crystal; space group; system; functional; a-axis length [Å]; lattice parameter b [Å]; length of lattice vector c [Å]; doped-site bond distance d_avg, averaged over the 2 nearest neighbours [Å]; volumetric strain based on volume per atom [%]
La3Pd5Si; C2/m; Co substituting for Pd (12-fold site), 1 in 20; DFT (r2SCAN); 10.66; 13.23; 7.485; 2.372; -0.328